Formula & Symmetry & Theory & Heat of formation [eV per atom] \\
\hline
CsSi3As3 & Pbam & r2SCAN meta-GGA & -0.34 \\
Hf$_{5}$MnZn$_{4}$ & P4/mmm & r2SCAN meta-GGA & -0.21 \\
chalcopyrite MgSnAs2 & I-42d & r2SCAN meta-GGA & -0.41 \\
InZr$_{4}$Se$_{8}$ & R$\bar{3}$m & r2SCAN+rVV10 & -1.43 \\
SrNi$_{4}$O$_{8}$ & R$\bar{3}$m & r2SCAN+U & -1.26 \\
Mo$_{3}$Co$_{2}$N & P4$_{1}$32 & r2SCAN meta-GGA & -0.15 \\
Ca$_{2}$Rh$_{3}$Bi$_{5}$ & Cmc2$_{1}$ & r2SCAN+rVV10 & -0.46 \\
Sr$_{2}$CdO$_{2}$Cl$_{2}$ & C2/m & HSEsol & -2.31 \\